Simulation summary

compound	symmetry	theory	result
CdMg2SSe2	Imm2, #44	DFT (PBEsol)	highest Γ-point phonon frequency of the simulation cell 338.0 cm⁻¹
TiAlMoNi	Cmm2, #35	EAM (force field)	highest Γ-point phonon frequency of the simulation cell 279.1 cm⁻¹
CsBiO2	C2/c, #15	r2SCAN+D3(BJ)	highest Γ-point phonon frequency of the simulation cell 566.0 cm⁻¹
BaZnCdO3	Imm2, #44	DFT (r2SCAN)	highest Γ-point phonon frequency of the simulation cell 550.7 cm⁻¹; energy of mixing ΔE_mix (reference states: BaZn2O3 and BaCd2O3, both in space group Immm) 24.89 meV per atom
RhBiS	P213	hybrid DFT (HSE06)	highest Γ-point phonon frequency of the simulation cell 326.7 cm⁻¹
Ta5W	P2/m	PET-MAD-S 1.6 (machine-learned potential)	highest Γ-point phonon frequency of the simulation cell 150.0 cm⁻¹
PbSnTeSe	P21/m	PET-OMAD-S (machine-learned potential)	highest Γ-point phonon frequency of the simulation cell 119.6 cm⁻¹
BaSrAsBr	R3m	r2SCAN+D3(BJ)-ATM	highest Γ-point phonon frequency of the simulation cell 157.7 cm⁻¹
LiLuSiCO6	R3, #146	DFT (r2SCAN)	highest Γ-point phonon frequency of the simulation cell 1386 cm⁻¹
Y4SeO3F4	I4mm	DFT (r2SCAN)	highest Γ-point phonon frequency of the simulation cell 490.8 cm⁻¹
MgPb2SnSe3S	Pm, #6	DFT (r2SCAN)	highest Γ-point phonon frequency of the simulation cell 210.9 cm⁻¹; energy of mixing ΔE_mix (reference states: MgPb2SnS4 and MgPb2SnSe4, both in space group P2/m) 2.627 meV per atom
Sn3SeTeS	C2	DFT (PBEsol)	highest Γ-point phonon frequency of the simulation cell 166.4 cm⁻¹
Rb2ZnSe2	Ibam, #72	hybrid DFT (HSE06)	highest Γ-point phonon frequency of the simulation cell 215.1 cm⁻¹
Li4TiSnO6	C2/m	rigid-ion Morse (force field)	highest Γ-point phonon frequency of the simulation cell 755.2 cm⁻¹
Zn3Ge3P3Sb2As	Cm	DFT (r2SCAN)	highest Γ-point phonon frequency of the simulation cell 370.2 cm⁻¹; energy of mixing ΔE_mix (reference states: ZnGePAs and ZnGePSb, both in space group R3m) 0.128 meV per atom
NbMoW2	P4/mmm, #123	PET-MAD-S 1.6 (machine-learned potential)	highest Γ-point phonon frequency of the simulation cell 232.5 cm⁻¹; energy of mixing ΔE_mix (reference states: NbW3 and NbMo3, both in space group P4/mmm) 34.24 meV per atom
Pt4In7Sn	P-43m, #215	DFT (PBEsol)	highest Γ-point phonon frequency of the simulation cell 170.7 cm⁻¹
MgZn3Te4	P-43m, #215	DFT (r2SCAN)	highest Γ-point phonon frequency of the simulation cell 278.9 cm⁻¹
Cd2HgSeS2	Imm2	hybrid DFT (HSE06)	highest Γ-point phonon frequency of the simulation cell 278.3 cm⁻¹
LuSbO4	C2/c, #15	hybrid DFT (HSE06)	highest Γ-point phonon frequency of the simulation cell 761.9 cm⁻¹
Hg2SnGeAs2P2	C2, #5	DFT (r2SCAN)	highest Γ-point phonon frequency of the simulation cell 336.5 cm⁻¹; energy of mixing ΔE_mix (reference states: Hg2SnGeP4 and Hg2SnGeAs4, both in space group I-4) 5.463 meV per atom
Li3Au3HF5	Cm, #8	DFT (r2SCAN)	highest Γ-point phonon frequency of the simulation cell 2241 cm⁻¹
Si3GeS6Se2	P1	PET-MAD-S 1.6+D3(BJ) (machine-learned potential)	highest Γ-point phonon frequency of the simulation cell 594.6 cm⁻¹; energy of mixing ΔE_mix (reference states: Si2S3Se and Ge2S3Se, both in space group Cm) 2.585 meV per atom
double perovskite Ba2ScSbO6	-	DFT (PBEsol)	highest Γ-point phonon frequency of the simulation cell 740.3 cm⁻¹